{"compound": "NbMo", "space_group": "Cmmm", "method": "r2SCAN meta-GGA", "Nb 4d partial density of states at the Fermi level per eV per Nb atom": 0.50, "Mo 4d partial density of states at the Fermi level per eV per Mo atom": 0.46}
{"compound": "Y6Bi3SbTe2", "space_group": "C2/m", "method": "r²SCAN+rVV10", "Y 4d partial density of states at the Fermi level per eV per Y atom": 0.50, "Bi 6s partial density of states at the Fermi level per eV per Bi atom": 0.003, "Bi 6p partial density of states at the Fermi level per eV per Bi atom": 0.082, "Sb 5s partial density of states at the Fermi level per eV per Sb atom": 0.003, "Sb 5p partial density of states at the Fermi level per eV per Sb atom": 0.066, "Te 5s partial density of states at the Fermi level per eV per Te atom": 0.004}
{"compound": "Ca6PtAg5", "space_group": "Cmmm", "method": "r2SCAN meta-GGA", "Ca 3d partial density of states at the Fermi level per eV per Ca atom": 0.79, "Pt 5d partial density of states at the Fermi level per eV per Pt atom": 0.12, "Ag 4d partial density of states at the Fermi level per eV per Ag atom": 0.029}
{"compound": "Rh4AgIn5", "space_group": "P4/mmm", "method": "r2SCAN meta-GGA", "Rh 4d partial density of states at the Fermi level per eV per Rh atom": 0.52, "Ag 4d partial density of states at the Fermi level per eV per Ag atom": 0.047, "In 5s partial density of states at the Fermi level per eV per In atom": 0.043, "In 5p partial density of states at the Fermi level per eV per In atom": 0.20}
{"compound": "Cr5SnS8", "space_group": "Cm", "method": "r2SCAN meta-GGA", "Cr 3d partial density of states at the Fermi level per eV per Cr atom": 0.27, "Sn 5s partial density of states at the Fermi level per eV per Sn atom": 0.023, "Sn 5p partial density of states at the Fermi level per eV per Sn atom": 0.41, "S 3p partial density of states at the Fermi level per eV per S atom": 0.065}
{"compound": "AgAu12Zn3", "space_group": "P4/mmm", "method": "r2SCAN meta-GGA", "Ag 4d partial density of states at the Fermi level per eV per Ag atom": 0.031, "Au 5d partial density of states at the Fermi level per eV per Au atom": 0.10, "Zn 3d partial density of states at the Fermi level per eV per Zn atom": 0.003}
{"compound": "BaAg2IrBr8", "space_group": "P-1", "method": "r²SCAN+rVV10", "Ag 4d partial density of states at the Fermi level per eV per Ag atom": 0.68, "Ba 5d partial density of states at the Fermi level per eV per Ba atom": 0.012, "Ir 5d partial density of states at the Fermi level per eV per Ir atom": 1.14, "Br 4p partial density of states at the Fermi level per eV per Br atom": 0.51}
{"compound": "Ta4BSe5", "space_group": "C2/m", "method": "r2SCAN meta-GGA", "Ta 5d partial density of states at the Fermi level per eV per Ta atom": 0.37, "B 2p partial density of states at the Fermi level per eV per B atom": 0.025, "Se 4p partial density of states at the Fermi level per eV per Se atom": 0.084}
{"compound": "Ca2CuAl3", "space_group": "P63/mmc", "method": "r2SCAN meta-GGA", "Ca 3d partial density of states at the Fermi level per eV per Ca atom": 0.31, "Cu 3d partial density of states at the Fermi level per eV per Cu atom": 0.091, "Al 3p partial density of states at the Fermi level per eV per Al atom": 0.27}
{"compound": "half-Heusler MnRhSb", "method": "r2SCAN meta-GGA", "Mn 3d partial density of states at the Fermi level per eV per Mn atom": 0.46, "Rh 4d partial density of states at the Fermi level per eV per Rh atom": 0.58, "Sb 5s partial density of states at the Fermi level per eV per Sb atom": 0.042, "Sb 5p partial density of states at the Fermi level per eV per Sb atom": 0.47}
{"compound": "IrCuGa3", "space_group": "C2/m", "method": "r2SCAN meta-GGA", "Ir 5d partial density of states at the Fermi level per eV per Ir atom": 0.32, "Cu 3d partial density of states at the Fermi level per eV per Cu atom": 0.083, "Ga 4s partial density of states at the Fermi level per eV per Ga atom": 0.057, "Ga 4p partial density of states at the Fermi level per eV per Ga atom": 0.18}
{"compound": "Ca2NiSi2", "space_group": "C2/m", "method": "r2SCAN meta-GGA", "Ca 3d partial density of states at the Fermi level per eV per Ca atom": 0.36, "Ni 3d partial density of states at the Fermi level per eV per Ni atom": 0.58, "Si 3p partial density of states at the Fermi level per eV per Si atom": 0.50}
{"compound": "TlCePdSe3", "space_group": "P21/m", "method": "r²SCAN+rVV10", "Tl 6s partial density of states at the Fermi level per eV per Tl atom": 0.021, "Tl 6p partial density of states at the Fermi level per eV per Tl atom": 0.025, "Ce 5d partial density of states at the Fermi level per eV per Ce atom": 0.060, "Ce 4f partial density of states at the Fermi level per eV per Ce atom": 0.45, "Pd 4d partial density of states at the Fermi level per eV per Pd atom": 0.47, "Se 4p partial density of states at the Fermi level per eV per Se atom": 0.18}
{"compound": "epsilon-iron monosilicide", "space_group": "P213", "method": "r2SCAN meta-GGA", "Fe 3d partial density of states at the Fermi level per eV per Fe atom": 0.57, "Si 3p partial density of states at the Fermi level per eV per Si atom": 0.053}
{"compound": "Gd2ThP3", "space_group": "Immm", "method": "r2SCAN meta-GGA", "Gd 5d partial density of states at the Fermi level per eV per Gd atom": 0.36, "Gd 4f partial density of states at the Fermi level per eV per Gd atom": 0.039, "Th 6d partial density of states at the Fermi level per eV per Th atom": 0.40, "Th 5f partial density of states at the Fermi level per eV per Th atom": 0.17, "P 3p partial density of states at the Fermi level per eV per P atom": 0.072}
{"compound": "Ta6VFe5", "space_group": "Cmmm", "method": "r2SCAN meta-GGA", "Ta 5d partial density of states at the Fermi level per eV per Ta atom": 0.58, "V 3d partial density of states at the Fermi level per eV per V atom": 1.19, "Fe 3d partial density of states at the Fermi level per eV per Fe atom": 0.65}
{"compound": "Pr7Pt3", "space_group": "P63mc", "method": "r2SCAN meta-GGA", "Pr 5d partial density of states at the Fermi level per eV per Pr atom": 1.23, "Pt 5d partial density of states at the Fermi level per eV per Pt atom": 0.15}
{"compound": "Y2HfAs3", "space_group": "I4/mmm", "method": "r2SCAN meta-GGA", "Y 4d partial density of states at the Fermi level per eV per Y atom": 0.29, "Hf 5d partial density of states at the Fermi level per eV per Hf atom": 0.61, "As 4s partial density of states at the Fermi level per eV per As atom": 0.004, "As 4p partial density of states at the Fermi level per eV per As atom": 0.086}
{"compound": "CaMg6Ag6", "space_group": "Immm", "method": "r2SCAN meta-GGA", "Ca 3d partial density of states at the Fermi level per eV per Ca atom": 0.67, "Ag 4d partial density of states at the Fermi level per eV per Ag atom": 0.033}
{"compound": "HfZr3Sn2C2", "space_group": "P3m1", "method": "r2SCAN meta-GGA", "Hf 5d partial density of states at the Fermi level per eV per Hf atom": 0.48, "Zr 4d partial density of states at the Fermi level per eV per Zr atom": 0.60, "Sn 5s partial density of states at the Fermi level per eV per Sn atom": 0.022, "Sn 5p partial density of states at the Fermi level per eV per Sn atom": 0.23, "C 2p partial density of states at the Fermi level per eV per C atom": 0.061}
{"compound": "Y3PdAl5", "space_group": "P-62m", "method": "r2SCAN meta-GGA", "Y 4d partial density of states at the Fermi level per eV per Y atom": 0.48, "Pd 4d partial density of states at the Fermi level per eV per Pd atom": 0.11, "Al 3p partial density of states at the Fermi level per eV per Al atom": 0.17}
{"compound": "NiRu3Ga4", "space_group": "Pmmm", "method": "r2SCAN meta-GGA", "Ni 3d partial density of states at the Fermi level per eV per Ni atom": 0.25, "Ru 4d partial density of states at the Fermi level per eV per Ru atom": 0.61, "Ga 4s partial density of states at the Fermi level per eV per Ga atom": 0.013, "Ga 4p partial density of states at the Fermi level per eV per Ga atom": 0.11}
{"compound": "Y2MgIr4Sn3", "space_group": "P-4m2", "method": "r2SCAN meta-GGA", "Y 4d partial density of states at the Fermi level per eV per Y atom": 0.63, "Ir 5d partial density of states at the Fermi level per eV per Ir atom": 0.45, "Sn 5s partial density of states at the Fermi level per eV per Sn atom": 0.056, "Sn 5p partial density of states at the Fermi level per eV per Sn atom": 0.36}
{"compound": "La2Ni3AgSn4", "space_group": "P-4m2", "method": "r2SCAN meta-GGA", "La 5d partial density of states at the Fermi level per eV per La atom": 0.64, "La 4f partial density of states at the Fermi level per eV per La atom": 0.089, "Ni 3d partial density of states at the Fermi level per eV per Ni atom": 0.57, "Ag 4d partial density of states at the Fermi level per eV per Ag atom": 0.067, "Sn 5s partial density of states at the Fermi level per eV per Sn atom": 0.039, "Sn 5p partial density of states at the Fermi level per eV per Sn atom": 0.33}
{"compound": "Y3NiGe3", "space_group": "C2/m", "method": "r2SCAN meta-GGA", "Y 4d partial density of states at the Fermi level per eV per Y atom": 0.65, "Ni 3d partial density of states at the Fermi level per eV per Ni atom": 0.54, "Ge 4s partial density of states at the Fermi level per eV per Ge atom": 0.015, "Ge 4p partial density of states at the Fermi level per eV per Ge atom": 0.26}